| crystal | symmetry | case | functional | remark | result |
|---|---|---|---|---|---|
| amorphous In-Ga-Zn oxide (In:Ga:Zn = 5:1:6) | - | Ga atom (bonded to 4 O; 2.57 Å from the defect) at an O vacancy holding two H (charge +2; as one H on metal and a hydroxyl; the missing O was bonded to 3 In; nearest metals In at 2.0 Å, In at 2.3 Å, In at 2.6 Å, In at 2.9 Å and In at 3.3 Å) | LAK on r²SCAN geometries | such values missed their lab check; a learned potential made the glass | quadrupole coupling C_Q of ⁷¹Ga 21.4 MHz |
| adsorbate-free Ir(111) | - | O atom (bonded to H, and to 2 Ir of the surface) of intact adsorbed OH, 0.98 nm⁻² coverage | r²SCAN+rVV10 | - | bond length O-H 0.97 Å; bond length O-Ir (to the surface) 2.13 Å; height above the adsorbate-free surface's top heavy atom 1.7 Å |
| alpha-SnO | P4/nmm | Rh on Sn's site | DD-RSH-CAM | an unsure finite-size correction; this method missed its lab check on levels | zero phonon line (electron capture at charge 0) 0.35 eV |
| O vacancy occupied by a single H atom in amorphous In-Ga-Zn-O (In:Ga:Zn = 4:2:3) | - | - | r²SCAN | a learned potential made the glass; not checked against measurements | standard deviation over sites of the reaction energy per H of filling the vacancy from H2 gas (charge 0 when empty and +1 when filled, Fermi level at the conduction band minimum) 0.29 eV; standard deviation over sites of the reaction energy per H of filling the vacancy from H2 gas (charge +2 when empty and +1 when filled, Fermi level at the conduction band minimum) 0.31 eV |
| monoclinic hafnium oxide | - | Ni incorporated on the Hf sublattice, charge +2, spin 1, about C1 symmetry, nucleus: O with 1 Ni at 1.94 Å and 2 Hf at 2.33 to 2.48 Å, with the most spin | r²SCAN on HSE06 geometries | a lower, rearranged state exists | quadrupole coupling eQVzz/h of ¹⁷O -10.5 MHz; net spin on the atom (in its Voronoi cell) 0.857 electrons |
| amorphous Si3N4 with 4.3 NH2 and 4.3 NH per nm² | - | reaction [C2H3O2]* + MoOF4 → F* + [C2H3O2]MoOF3 at a full inhibitor layer of acetic acid (bound by AcOH + NH2* → C2H3O2* + NH3; 4.3 per nm²), 1.16 nm² cell | r²SCAN+rVV10 | not checked against measurements; its edge-sharing tetrahedra may be unusually reactive; one patch of a glass that a learned potential made; the slab has a lower form | reaction energy (from the separated reactants to the separated products) -0.22 eV |
| monoclinic ZrO2 (P21/c) alloyed with Ce at 6.25% of the metal sites | - | polar-phase (001) in-plane lattice, ε_∥ = +2%, this phase in its lowest-energy epitaxial orientation, single quasirandom Zr30Ce2O64 supercell | LDA | not checked against measurements | shortest edge of the pseudocubic cell 5.136 Å; middle edge of the pseudocubic cell 5.144 Å; longest edge of the pseudocubic cell 5.334 Å |
| 4H hexagonal BiScO3 | - | stress-free | PBEsol | not checked against measurements; the 4H hexagonal cell's phonons weren't tested | energy relative to the perovskite phase 342.0 meV per formula unit |
| sinoite (disilicon dinitride oxide) | - | F incorporated on the O sublattice complexed with the N vacancy, charge +1, spin 1/2, about C1 symmetry, nucleus: Si with 1 O at 1.60 Å and 2 N at 1.70 to 1.73 Å, 3.2 Å from the atom with the most spin | r²SCAN on HSE06 geometries | this charge is never the stable one | net spin on the atom (in its Voronoi cell) 0.237 electrons |
| amorphous In-Ga-Zn-O (In:Ga:Zn = 5:1:3) | - | O atom (bonded to 3 In at 2.07 to 2.12 Å), melt-quench model no. 3, without defects | r²SCAN | such values missed their lab check; a learned potential made the glass | quadrupole coupling C_Q of ¹⁷O 4.86 MHz; field-gradient asymmetry η 0.29 |
| magnesium-doped wurtzite ZnO (50% of cation sites) | - | (0001) growth plane, +1% biaxial strain, disorder represented by a single quasi-random Zn24Mg24O48 supercell | LDA | not checked against measurements | longitudinal sound speed along c at open circuit 6.80 km/s |
| bilayer of H-WSTe (Te-W-S from the bottom) on WSe2 midway between AbA BcB and AbA CaC stacking | - | sites labeled bottom to top, uppercase for anions and lowercase for cations, strained to the same lattice parameter | rev-vdW-DF2 | not checked against measurements; sensitive to the choice of valence shells | energy relative to AbA BcB stacking 11.57 meV per unit cell; interlayer spacing between the facing atomic planes 3.497 Å |
| amorphous In-Ga-Zn-O (In:Ga:Zn = 3:1:1) | - | O atom (neighbours Ga at 1.89 Å (which has 5 O), Ga at 1.93 Å (5 O), In at 2.33 Å (4 O), In at 2.35 Å (6 O); 3.44 Å from the defect) at an O vacancy (charge +1; the missing O was bonded to 4 In; nearest metals In at 2.2 Å, In at 2.2 Å, In at 2.3 Å, In at 2.3 Å and Ga at 3.8 Å) | LAK on r²SCAN geometries | not checked against measurements; a learned potential made the glass; it may ionize in a larger cell; this form is never the stable one in HSE06 | isotropic ¹⁷O hyperfine coupling -38.2 MHz; principal ¹⁷O hyperfine value (smallest in size) -31.4 MHz; principal ¹⁷O hyperfine value (middle in size) -31.7 MHz; principal ¹⁷O hyperfine value (largest in size) -51.6 MHz |
| dissociative electron capture by gaseous Si(CF3)Cl3 to form the SiCl3⁻ anion and neutral CF3 | - | - | CCSD(T)//ωB97X-D3(BJ) | not checked against measurements | thermochemical threshold energy at 0 K 0.76 eV |
| fragmentation of surface-bound CNH2 into surface-bound NH2 and a carbon adatom on the silicon-terminated (021) face of C49 TiSi2 (axes chosen so that a < c < b) | - | - | harmonic transition-state theory on optB88-vdW//rev-vdW-DF2 | the same calculation in rev-vdW-DF2 missed its lab check on barriers | log10 of the forward rate constant in s⁻¹ (200 °C) 9.2; log10 of the forward rate constant in s⁻¹ (300 °C) 9.9; log10 of the forward rate constant in s⁻¹ (400 °C) 10.5; log10 of the backward rate constant in s⁻¹ (300 °C, per site at unit coverages) -4.8 |
| antipolar orthorhombic (Pbca) Hf0.5Zr0.5O2 doped with 6.25 cat.% Sc, charge-compensated by oxygen vacancies on 1.56% of the O sites | - | polar-phase (111) in-plane lattice, ε_∥ = -1%, this phase in its lowest-energy epitaxial orientation, single quasirandom Hf15Zr15Sc2O63 supercell | r²SCAN+rVV10 | not checked against measurements | shortest edge of the pseudocubic cell 4.996 Å; middle edge of the pseudocubic cell 5.067 Å; longest edge of the pseudocubic cell 5.211 Å |
| the gas-phase reaction CH3C(O)OH + SiCl(OSiH3)3 → HCl + Si(OSiH3)3(OC(O)(CH3)) | - | second reactant: a molecular model of a chloride; surface modeled: silica | r²SCAN-D4//ωB97X-D3(BJ) | not checked against measurements | activation enthalpy at 298 K (from separated reactants, singlet path) 55.7 kJ/mol |
| Rh–S bond in gas-phase RhS | - | - | r²SCAN-D4//ωB97X-D3(BJ) | not checked against measurements; a ground state's spin is unsure; an atom's spin-orbit lowering may be too small | bond dissociation energy at 0 K 3.81 eV |
| H* on Si-terminated tetragonal MoSi2(112) with additional Si preadsorbed at a coverage of 9.7 nm⁻² | - | A = 1.24 nm² | rev-vdW-DF2 | the surface itself rearranges; the layer has a lower arrangement that the search missed | shortest bond from adsorbate H to surface Si 1.50 Å |
| O vacancy near the monoclinic-HfO2(001)/amorphous-SiO2 interface | - | 1.7 Å into the monoclinic HfO2 from interface 2, at a site bonded to 3 Hf, Fermi level at the VBM of monoclinic HfO2, against O2 molecules | r²SCAN | one site in one model; not checked against measurements | formation energy (charge +1) 3.54 eV; formation energy (charge 0) 6.96 eV; formation energy (charge -1) 11.67 eV; formation energy (charge -2) 16.46 eV |
| amorphous In-Ga-Zn oxide (In:Ga:Zn = 1:1:2) | - | Ga atom (with a share of the trapped electrons; neighbours O at 1.87, 1.88 and 1.89 Å; nearest metal Ga at 2.55 Å; 1.83 Å from the defect) at an O vacancy (charge 0; the missing O was bonded to 2 Ga and 1 Zn; nearest metals Ga at 1.5 Å, Ga at 1.8 Å, Ga at 3.2 Å, Zn at 3.3 Å and Zn at 3.4 Å) | LAK ΔSCF on r²SCAN geometries | not checked against measurements; a learned potential made the glass; includes a lasting rearrangement of the glass | core-level Ga 2p binding-energy shift (relative to its element's mean in the defect-free film) -0.64 eV |
| one Rh atom on a free-standing 1H-MoSe2 sheet with a MoSe3 vacancy complex cut from the top side, three Se neighbours of the missing Mo being absent | - | landing site when arriving from above | r²SCAN+rVV10 | - | Bader charge of Rh -0.12 e; Hirshfeld moment of Rh 0.03 μB; net spin moment 1 μB; shortest Rh-Se distance 2.39 Å; shortest Rh-Mo distance 2.78 Å |
| niobium trialuminide | I4/mmm | Nb antisite on the Al site, Al 4d site, D0_22 structure | PBEsol + dilute-defect thermodynamics | not checked against measurements | effective formation energy at low temperature (stoichiometric crystal) 2.32 eV |
| amorphous InGaZnO4 | - | In atom (neighbours O at 2.08, 2.14, 2.21, 2.26 and 2.28 Å; H at 1.89 Å; nearest metal Zn at 3.02 Å; 1.89 Å from the defect) at an O vacancy holding two H (charge 0; as two H on metals; the missing O was bonded to 3 In and 1 Zn; nearest metals Zn at 1.9 Å, In at 2.2 Å, In at 2.2 Å, In at 2.3 Å and Zn at 3.0 Å) | r²SCAN ΔSCF | not checked against measurements; a learned potential made the glass | core-level In 3d binding-energy shift (relative to its element's mean in the defect-free film) -0.08 eV |